According to r2SCAN+rVV10, BMe3 adsorbed on α-quartz SiO2(0001) with 9.7 geminal silanols per nm² (coverage 0.70 per nm², intact) has an E_def,surf of 0.01 eV, an adsorbate preparation energy of 0.05 eV, an interaction energy of the strained adsorbate and surface in the distortion/interaction analysis of -0.44 eV and a non-local van der Waals contribution to the adsorption energy of -0.25 eV.
At the r2SCAN+rVV10 level, Br₂ precursor or reactant on a fluorinated α-Al₂O₃(0001) surface with 15.3 bridging fluorine atoms per nm² (coverage 0.73 per nm², intact) shows an E_def,surf of 0.00 eV, an adsorbate preparation energy of 0.00 eV, an interaction energy of the strained adsorbate and surface in the distortion/interaction analysis of -0.21 eV, a non-local van der Waals contribution to the adsorption energy of -0.16 eV, an adsorption ΔZPE of 0.01 eV and a largest harmonic wavenumber of the adsorbed species of 324 1/cm.
At the r2SCAN+rVV10 level, EtOH adsorbed on Si(110), with one H on each top Si atom (coverage 0.80 per nm², intact) shows an E_def,surf of 0.01 eV, an adsorbate preparation energy of 0.00 eV, an interaction energy of the strained adsorbate and surface in the distortion/interaction analysis of -0.27 eV and a non-local van der Waals contribution to the adsorption energy of -0.15 eV.